Compound, Symmetry, Theory, Minimum distance from Sn to any other atom [Å]
ordered Si0.5Sn0.5, Cm, PBE, 2.725
InSn, C2/m, PBEsol, 3.287